First-principles data

At the HSE06 level, BaSrAu$_{2}$Sn (C2) (remark: doubtful: it includes the strain energy of another functional's geometry) shows an energy of mixing from Ba2Au2Sn and Sr2Au2Sn in the Immm structure of 8.778 meV/atom.